First-principles data

Compound  Space group  Case  Method  Remark  Result
zinc-blende SiGe  F-43m  Au on Si's site, an ordered alloy, charge +1, spin 1, about C1 symmetry, nucleus: Au with 4 Ge at 2.49 to 2.53 Å, part of the defect and with the most spin  r2SCAN on HSE06 geometries  transition-metal guests' couplings missed their lab check; the ground state is unsure; the orbital term is left out, and may be large  isotropic hyperfine parameter a for ¹⁹⁷Au -36.6 MHz; gold-197 anisotropic hf parameter b (A∥ = a + 2b) -6.85 MHz
In_As point defect near the HfO2/In-terminated InAs(001) heterointerface  -  8.2 Å into the InAs from interface 1, the upper cation-terminated (001) face of InAs against HfO2, at a site bonded to 4 In, Fermi level at the VBM of InAs, against tetragonal In and grey As  HISS  one site in one model; not converged with the cell's size; a hybrid's energy for a metal is a doubtful reference; not checked against measurements  defect formation energy in charge state +2 2.37 eV
amorphous Ta2O5 with 4.7 OH groups/nm²  -  surface O atom (bonded to 2 Ta, and to Ti of the adsorbate; 3.2 Å below the adsorbate-free surface's top heavy atom) beside the adsorbed product of the step O-H* + O-Ti(NMe2)3* → (O)2Ti(NMe2)2* + HNMe2 (earlier: Ti(NMe2)4 binds at O-H and loses NMe2 as HNMe2), coverage 0.79 per nm²  r2SCAN ΔSCF on r2SCAN+rVV10 geometries  its lab check passed, but had no case like this; one small patch, and a learned potential made the glass; the surface is metastable, as it has a lower form; the product may have lower forms  O 1s BE (vs. E_vac of the adsorbate-free surface, one-point calibration to experiment) 535.18 eV; O 1s CLS relative to the substrate component -0.05 eV; initial-state term of ΔE_B(O 1s) relative to the substrate line 0.01 eV; final-state term of ΔE_B(O 1s) relative to the substrate peak -0.06 eV
WZ Al0.75Y0.25N(0001) between Zr-terminated ZrB2(0001) plates with no voltage across them  -  8 cation planes thick, ordered alloy with zigzag chains of the rarer cation, AlB2-type ZrB2 strained to fit the film, abrupt single-domain model  r2SCAN+rVV10  not checked against measurements; the electrode is strained by up to 5.6%; carriers spilled into the film in r2SCAN+rVV10, so barriers and fields reflect a pinned band edge, not the interface  P_z(mid-film structure) − P_z(layered hexagonal) at zero field 122.5 μC/cm²; D at the film center 128.5 μC/cm²
MFM capacitor at 0 V (ferroelectric: tetragonal P4mm KNbO3 (001), both electrodes: V (001))  -  17 cation planes thick, ending in KO, bcc V strained to fit the film, started as one domain, polarity named as it started, planes counted from the interface that the polarization points away from  r2SCAN+rVV10  not checked against measurements; the electrode is strained by up to 5.8%; the film split into two opposed domains, so its polarization and field are only means  Fermi-level density of states of cation layer 1 0.029 per eV per cation; Fermi-level density of states of cation layer 2 0.50 per eV per cation; Fermi-level density of states of cation layer 3 0.0053 per eV per cation; Fermi-level density of states of cation layer 4 0.32 per eV per cation; Fermi-level density of states of cation layer 5 0.0047 per eV per cation; Fermi-level density of states of cation layer 6 0.41 per eV per cation
TiO2 (anatase, (101) surface, no adsorbates)  -  ordered monolayer of the alcohol C8H18O (R-OH → RO* + H*, R = octyl, H* on a surface anion), 3.45 molecules per nm², 2 per cell  BEEF-vdW on rev-vdW-DF2 geometries  this kind of calculation missed its lab check; such changes were mostly too negative; protons moved, so the layer isn't quite the equation's product  ΔWF upon coating (vacuum-level offset, band bending not included) -1.81 eV
amorphous Ga-Zn mixed oxide with a molar Ga-to-Zn ratio of 2:1  -  Ga atom (bonded to 4 O; 3.65 Å from the defect) at interstitial H (charge +1; as a hydroxyl; nearest metals Ga at 2.4 Å, Zn at 2.5 Å, Zn at 2.6 Å, Ga at 2.8 Å and Ga at 3.1 Å)  r²SCAN  not checked against measurements; a learned potential made the glass; without the cell's charged background, about 0.2 eV higher per unit of positive charge; with the core hole its sign may differ  initial-state gallium 1s core-electron binding energy minus its mean value in the film without defects 0.42 eV; initial-state contribution to the Ga 1s binding energy shift, referenced to the same atom with no defect present 0.15 eV
cyclo[CH(CH2CH3)CH2CH2CH2CH2] adsorbed on Ir(100)  -  -  detailed balance with unit sticking on rev-vdW-DF2  this method missed its lab check on binding energies  log10 of the thermal desorption rate constant k_des in s⁻¹ at 200 °C 6.7; log10 of the thermal desorption rate constant k_des in s⁻¹ at 300 °C 8.5; log10 of the thermal desorption rate constant k_des in s⁻¹ at 400 °C 9.7